First-principles data

compound & case & method & remark & initial-state In 1s binding-energy shift (relative to its element's mean in the defect-free film) [eV] & initial-state In 1s binding-energy shift (relative to the same atom without the defect) [eV] \\
\hline
amorphous multicomponent oxide with In, Ga and Zn cations in a mole ratio of 5:1:6 & In atom (with a share of the trapped electrons; neighbours O at 2.08, 2.16 and 2.19 Å; H at 2.24 Å; nearest metal Zn at 2.56 Å; 1.97 Å from the defect) at an O vacancy holding one H (charge -1; as H on metal; the missing O was bonded to 2 In and 2 Zn; nearest metals Zn at 1.8 Å, In at 2.0 Å, Zn at 2.3 Å, In at 2.7 Å and In at 3.7 Å) & r²SCAN & not checked against measurements; a learned potential made the glass; it may ionize in a larger cell; metals trap two of the electrons, and in HSE06 such forms are almost never as stable as charge +1; without the cell's charged background, about 0.2 eV higher per unit of positive charge; with the core hole its sign may differ & -0.01 & -0.31 \\
amorphous multicomponent oxide with In, Ga and Zn cations in a mole ratio of 3:2:1 & In atom (bonded to 5 O; 2.47 Å from the defect) at interstitial H (charge +1; as a hydroxyl; nearest metals In at 2.5 Å, In at 2.7 Å, In at 2.7 Å, In at 2.9 Å and Ga at 2.9 Å) & r²SCAN & not checked against measurements; a learned potential made the glass; without the cell's charged background, about 0.2 eV higher per unit of positive charge; with the core hole its sign may differ & 0.08 & 0.15 \\
amorphous multicomponent oxide with In, Ga and Zn cations in a mole ratio of 2:1:1 & In atom (bonded to 4 O; 3.79 Å from the defect) at an O vacancy (charge +2; the missing O was bonded to 2 In, 1 Ga and 1 Zn; nearest metals Zn at 2.2 Å, Ga at 2.4 Å, In at 2.4 Å, In at 2.6 Å and Zn at 3.5 Å) & r²SCAN & not checked against measurements; a learned potential made the glass; without the cell's charged background, about 0.2 eV higher per unit of positive charge; with the core hole its sign may differ & 0.18 & -0.01 \\
amorphous InGaZnO4 generated with a cooling rate of 270 K/ps & In atom (bonded to 5 O; 2.65 Å from the defect) at interstitial H (charge +1; as a hydroxyl; nearest metals In at 2.4 Å, In at 2.6 Å, Zn at 2.8 Å, Zn at 2.8 Å and Ga at 2.8 Å) & r²SCAN & not checked against measurements; a learned potential made the glass; without the cell's charged background, about 0.2 eV higher per unit of positive charge; with the core hole its sign may differ & 0.48 & 0.47 \\
amorphous In-Zn oxide (In:Zn = 5:1) & In atom (bonded to 5 O; 3.14 Å from the defect) at interstitial H (charge -1; as a hydroxyl; nearest metals In at 2.4 Å, In at 2.6 Å, In at 2.6 Å, In at 2.9 Å and In at 3.0 Å) & r²SCAN & not checked against measurements; a learned potential made the glass; it may ionize in a larger cell; metals trap two of the electrons, and in HSE06 such forms are almost never as stable as charge +1; includes a lasting rearrangement of the glass; without the cell's charged background, about 0.2 eV higher per unit of positive charge; with the core hole its sign may differ & 0.09 & 0.17 \\
a-In2O3 & In atom (bonded to 5 O; 3.69 Å from the defect) at an O vacancy holding one H (charge +1; as H on metal; the missing O was bonded to 3 In; nearest metals In at 2.3 Å, In at 2.7 Å, In at 2.8 Å, In at 2.8 Å and In at 3.6 Å) & r²SCAN & not checked against measurements; a learned potential made the glass; without the cell's charged background, about 0.2 eV higher per unit of positive charge; with the core hole its sign may differ & 0.13 & 0.07 \\
a-In-Ga-O (cation ratio In:Ga = 1:5) & In atom (bonded to 5 O; 2.76 Å from the defect) at an O vacancy holding two H (charge 0; as two H on metals; the missing O was bonded to 1 In and 3 Ga; nearest metals Ga at 2.1 Å, Ga at 2.1 Å, In at 2.3 Å, Ga at 2.8 Å and In at 3.5 Å) & r²SCAN & not checked against measurements; a learned potential made the glass; with the core hole its sign may differ & 0.35 & -0.07 \\
a-In-Ga-O (cation ratio In:Ga = 3:1) & In atom (bonded to 6 O; 3.07 Å from the defect) at an O vacancy (charge +2; the missing O was bonded to 4 In; nearest metals In at 2.4 Å, In at 2.5 Å, In at 2.6 Å, In at 3.1 Å and In at 3.2 Å) & r²SCAN & not checked against measurements; a learned potential made the glass; includes a lasting rearrangement of the glass; without the cell's charged background, about 0.2 eV higher per unit of positive charge; with the core hole its sign may differ & 0.15 & -0.12 \\
amorphous multicomponent oxide with In, Ga and Zn cations in a mole ratio of 2:1:3 & In atom (bonded to 4 O and 1 H; to 5 O without the defect; 2.05 Å from the defect) at an O vacancy holding one H (charge -1; as H on metal; the missing O was bonded to 2 In, 1 Ga and 1 Zn; nearest metals In at 2.1 Å, Zn at 2.1 Å, Ga at 2.1 Å, In at 2.2 Å and Zn at 3.3 Å) & r²SCAN & not checked against measurements; a learned potential made the glass; metals trap two of the electrons, and in HSE06 such forms are almost never as stable as charge +1; includes a lasting rearrangement of the glass; without the cell's charged background, about 0.2 eV higher per unit of positive charge; with the core hole its sign may differ & 0.38 & 0.07 \\
amorphous In-Ga-Zn oxide (In:Ga:Zn = 3:1:1) & In atom (bonded to 5 O; 2.71 Å from the defect) at an O vacancy (charge +2; the missing O was bonded to 3 In; nearest metals In at 2.2 Å, In at 2.2 Å, In at 2.7 Å, In at 3.4 Å and In at 3.6 Å) & r²SCAN & not checked against measurements; a learned potential made the glass; includes a lasting rearrangement of the glass; without the cell's charged background, about 0.2 eV higher per unit of positive charge; with the core hole its sign may differ & 0.40 & 0.33 \\
amorphous In-Ga-Zn oxide (In:Ga:Zn = 4:1:1) & In atom (bonded to 5 O; 2.62 Å from the defect) at interstitial H (charge +1; as a hydroxyl; nearest metals Zn at 2.4 Å, In at 2.5 Å, In at 2.6 Å, In at 2.7 Å and In at 2.7 Å) & r²SCAN & not checked against measurements; a learned potential made the glass; without the cell's charged background, about 0.2 eV higher per unit of positive charge; with the core hole its sign may differ & 0.11 & 0.13 \\
amorphous multicomponent oxide with In, Ga and Zn cations in a mole ratio of 10:1:1 & In atom (bonded to 6 O; 3.64 Å from the defect) at interstitial H (charge -1; as a hydroxyl; nearest metals Zn at 2.3 Å, Ga at 2.4 Å, In at 2.6 Å, In at 2.6 Å and In at 2.9 Å) & r²SCAN & not checked against measurements; a learned potential made the glass; it may ionize in a larger cell; metals trap two of the electrons, and in HSE06 such forms are almost never as stable as charge +1; includes a lasting rearrangement of the glass; without the cell's charged background, about 0.2 eV higher per unit of positive charge; with the core hole its sign may differ & 0.00 & 0.29 \\
amorphous multicomponent oxide with In, Ga and Zn cations in a mole ratio of 2:1:2 & In atom (bonded to 5 O; 2.77 Å from the defect) at interstitial H (charge +1; as a hydroxyl; nearest metals Zn at 2.5 Å, Zn at 2.6 Å, In at 2.8 Å, Zn at 2.9 Å and Zn at 3.0 Å) & r²SCAN & not checked against measurements; a learned potential made the glass; without the cell's charged background, about 0.2 eV higher per unit of positive charge; with the core hole its sign may differ & 0.48 & 0.46 \\
amorphous In-Ga-Zn oxide (In:Ga:Zn = 1:3:6) & In atom (bonded to 5 O; 3.45 Å from the defect) at an O vacancy holding one H (charge +1; as H on metal; the missing O was bonded to 1 In, 1 Ga and 1 Zn; nearest metals Ga at 2.0 Å, Zn at 2.3 Å, In at 2.7 Å, Zn at 3.3 Å and Zn at 3.5 Å) & r²SCAN & not checked against measurements; a learned potential made the glass; includes a lasting rearrangement of the glass; without the cell's charged background, about 0.2 eV higher per unit of positive charge; with the core hole its sign may differ & -0.23 & -0.01 \\
a-In-Zn-O (cation ratio In:Zn = 1:1) & In atom (bonded to 6 O; 2.69 Å from the defect) at interstitial H (charge +1; as a hydroxyl; nearest metals In at 2.5 Å, In at 2.7 Å, In at 2.7 Å, Zn at 2.8 Å and Zn at 2.9 Å) & r²SCAN & not checked against measurements; a learned potential made the glass; includes a lasting rearrangement of the glass; without the cell's charged background, about 0.2 eV higher per unit of positive charge; with the core hole its sign may differ & -0.48 & 0.15 \\
a-In-Zn-O (cation ratio In:Zn = 2:1) & In atom (bonded to 6 O; 3.38 Å from the defect) at an O vacancy holding two H (charge 0; as two H on metals; the missing O was bonded to 2 In and 2 Zn; nearest metals In at 2.1 Å, Zn at 2.2 Å, Zn at 2.3 Å, In at 2.3 Å and Zn at 3.3 Å) & r²SCAN & not checked against measurements; a learned potential made the glass; with the core hole its sign may differ & 0.16 & 0.24 \\
amorphous multicomponent oxide with In, Ga and Zn cations in a mole ratio of 2:2:1 & In atom (bonded to 6 O; 3.49 Å from the defect) at interstitial H (charge -1; as H on metal; nearest metals Ga at 1.6 Å, In at 1.9 Å, Ga at 2.7 Å, Zn at 3.1 Å and Ga at 3.2 Å) & r²SCAN & not checked against measurements; a learned potential made the glass; usually not the lowest form at this charge; without the cell's charged background, about 0.2 eV higher per unit of positive charge; with the core hole its sign may differ & 0.13 & -0.06 \\
amorphous In-Ga oxide (In:Ga = 1:1) & In atom (neighbours O at 2.12, 2.12, 2.14 and 2.27 Å; H at 1.78 and 2.34 Å; nearest metal Ga at 3.07 Å; 1.78 Å from the defect) at an O vacancy holding two H (charge 0; as two H on metals; the missing O was bonded to 2 In and 1 Ga; nearest metals Ga at 1.9 Å, In at 2.1 Å, In at 2.2 Å, Ga at 3.6 Å and In at 3.7 Å) & r²SCAN & not checked against measurements; a learned potential made the glass; with the core hole its sign may differ & 0.02 & 0.02 \\
amorphous In-Ga-Zn oxide (In:Ga:Zn = 1:2:1) & In atom (bonded to 5 O; 3.76 Å from the defect) at interstitial H (charge -1; as a hydroxyl; nearest metals Ga at 2.4 Å, Zn at 2.5 Å, Zn at 2.5 Å, In at 2.6 Å and Ga at 2.8 Å) & r²SCAN & not checked against measurements; a learned potential made the glass; metals trap two of the electrons, and in HSE06 such forms are almost never as stable as charge +1; without the cell's charged background, about 0.2 eV higher per unit of positive charge; with the core hole its sign may differ & -0.30 & 0.09 \\
a-In-Zn-O (cation ratio In:Zn = 1:3) & In atom (bonded to 5 O; to 6 O without the defect; 2.56 Å from the defect) at an O vacancy (charge +2; the missing O was bonded to 1 In and 3 Zn; nearest metals Zn at 2.0 Å, Zn at 2.3 Å, In at 2.6 Å, Zn at 2.7 Å and Zn at 3.3 Å) & r²SCAN & not checked against measurements; a learned potential made the glass; without the cell's charged background, about 0.2 eV higher per unit of positive charge; with the core hole its sign may differ & 0.36 & 0.02 \\
amorphous In-Ga oxide (In:Ga = 2:1) & In atom (bonded to 6 O; to 7 O without the defect; 2.39 Å from the defect) at an O vacancy (charge +2; the missing O was bonded to 3 In and 1 Ga; nearest metals Ga at 2.1 Å, In at 2.4 Å, In at 2.6 Å, Ga at 3.2 Å and In at 3.3 Å) & r²SCAN & not checked against measurements; a learned potential made the glass; without the cell's charged background, about 0.2 eV higher per unit of positive charge; with the core hole its sign may differ & 0.03 & 0.01 \\
amorphous In-Zn oxide (In:Zn = 1:5) & In atom (bonded to 5 O; to 6 O without the defect; 2.51 Å from the defect) (the lower in shift of 2 such) at an O vacancy (charge +2; the missing O was bonded to 3 In and 2 Zn; nearest metals In at 2.5 Å, In at 2.5 Å, Zn at 2.5 Å, In at 2.6 Å and Zn at 2.7 Å) & r²SCAN & not checked against measurements; a learned potential made the glass; without the cell's charged background, about 0.2 eV higher per unit of positive charge; with the core hole its sign may differ & -0.02 & 0.39 \\
amorphous In-Ga-Zn oxide (In:Ga:Zn = 1:1:4) & In atom (bonded to 6 O; 3.96 Å from the defect) at an O vacancy (charge +2; the missing O was bonded to 1 In, 1 Ga and 1 Zn; nearest metals In at 2.2 Å, Zn at 2.3 Å, Ga at 2.8 Å, Zn at 3.1 Å and Zn at 3.4 Å) & r²SCAN & not checked against measurements; a learned potential made the glass; without the cell's charged background, about 0.2 eV higher per unit of positive charge; with the core hole its sign may differ & -0.17 & 0.01 \\
amorphous multicomponent oxide with In, Ga and Zn cations in a mole ratio of 1:3:2 & In atom (bonded to 5 O; 3.64 Å from the defect) at interstitial H (charge +1; as a hydroxyl; nearest metals Zn at 2.4 Å, Zn at 2.5 Å, In at 2.6 Å, Zn at 2.7 Å and Zn at 3.0 Å) & r²SCAN & not checked against measurements; a learned potential made the glass; without the cell's charged background, about 0.2 eV higher per unit of positive charge; with the core hole its sign may differ & 0.23 & -0.06 \\